Calculated properties

With HSE06 on r²SCAN+rVV10 geometries, we obtain for a free-standing HfO2 slab (parent phase: polar orthorhombic Pca21, orientation: (011), cation layers: 8) (polarized along c, with OH⁻ and H⁺ bound to the positive and negative surfaces respectively, each at a coverage of 2 per 37 Å²) (remark: not checked against measurements; includes the effect of the field from its faces' net charge; it may have no barrier to the lower form; rough, as the bare film leaves this phase; only metastable) a ΔE_rxn per pair of charges added to the faces (clean-slab reference, H2O consumed, exothermic if negative) of -0.430 eV.